Simulation summary

Compound; Symmetry; System; Theory; Remark; Mass-weighted displacement ΔQ between charge states +1 and 0 [amu^½ Å]; Maximum ionic displacement between the +1 and 0 charge states [Å]
4H-SiC; P63mc; C on Si's site next to interstitial F, on the hexagonal site of Si, net spin 0 μB at charge +1 and 1 μB at charge 0; HISS; one charge is never the lowest (negative U); 1.28; 0.20